| Formula | Symmetry | Case | Method | Result |
|---|---|---|---|---|
| CoAuF₆ | - | Rh incorporated on the Co sublattice (RhCo) in a sheet, 1 in every 4 substituted | GGA-PBEsol | electron affinity 7.4 eV |
| Co₂RhSc₃Ge₃ (010) surface | Amm2 | thickness t = 11.0 Å | r²SCAN | surface energy 2.1 J/m² |
| ZrHf₂Al₄C₆ | R3̄m | - | GGA-PBEsol | density of states within about 0.4 eV of the Fermi level 0.138 states/eV per atom |
| Co₄Hf₂ScSi₄ | C2/m | neutral Hf vacancy defect (VHf), vs. pure elements, 33 atoms/cell | r²SCAN | defect formation energy 4.6 eV |
| MoNb₄ | - | (110) film, roughly 10 Å in thickness, a {310} face of the cubic parent, outermost niobium substituted with tungsten | AM05 | density of states within about 0.2 eV of the Fermi level 1.132 states/eV per atom |
| W₃NbSe₄Te₄ | P3m1 | neutral W-on-Se antisite (WSe) (site 2 of 4), cell size N_atoms = 36 | HISS | density of states within about 0.4 eV of the Fermi level 0.267 states/eV per atom |
| InZnCo₂Ir₂Ti₂ | P4̄m2 | Ge incorporated on the In sublattice (GeIn), 1 in every 4 substituted | GGA-PBEsol | density of states within about 0.4 eV of the Fermi level 0.490 states/eV per atom; spin polarisation near the Fermi level 39.10 %; net spin moment of the cell 5.189 μB; largest spin moment on one atom 0.716 μB |
| Cu₂AgPSe₄ (100) surface | I4̄2m | thickness t = 8.6 Å | HSE | calculated smallest direct gap 1.654 eV |